Calculated properties

[HSE03] CdCN2 in R-3m: calculated minimum direct energy gap = 3.432 eV
[DFT-HSE06] pyrochlore SnPbO3, under an applied pressure of 2 GPa: density of states N(E) averaged over approximately EF ± 0.4 eV = 0.374 states/eV per atom
[PBEsol+D3] PbAlTe3 in P-31m: calculated energy gap = 0.00 eV
[DFT-PBEsol] Pb3Ge5Se2Te6 in Cm: calculated minimum direct energy gap = 0.280 eV
[DFT-HSE06] CrB in Cmcm, +1.5% shear deformation between [001] and [010]: calculated energy gap = 0.00 eV; vs measured: unstrained CrB (orthorhombic, Bf type, Cmcm): band gap 0 eV (metallic, no gap)
[DFT-r2SCAN] Ag6Au2As in Immm: mean atomic volume = 17.5 Å3/atom
[MGGAC] SnMgBr6 in P312: orientationally averaged effective hole mass (harmonic average) = 0.899 mₑ
[WC] BiCdCsBr6 in P312 (remark: doubtful: it relaxed to a cell whose proportions differ from the given one's by over 8%): mean atomic volume = 37.3 Å3/atom
[SevenNet-0 (machine-learned potential)] PuS in Pm-3m: Hill shear modulus = 25.97 GPa, Young's modulus E in the Hill approximation = 71.30 GPa, elastic stiffness c11 = 134.3 GPa, elastic stiffness c12 = 73.13 GPa, elastic stiffness c44 = 23.28 GPa, VRH Poisson's ratio = 0.373
[DFT-PBEsol] marcasite FeS2 in Pnnm, +2.4% uniaxial strain along [010] (remark: doubtful): orientationally averaged effective hole mass (harmonic average) = 0.894 mₑ
[AM05] B4NPAs2 in P-4m2: formation energy = 0.00 eV/atom
[PBEsol+DMFT] BaLaFeHfO6 in I-4 (remark: not the ground state): maximum dynamically screened moment of a d shell in the paramagnetic state = 4.708 Bohr magnetons, instantaneous d-shell moment (maximum over sites) = 4.734 Bohr magnetons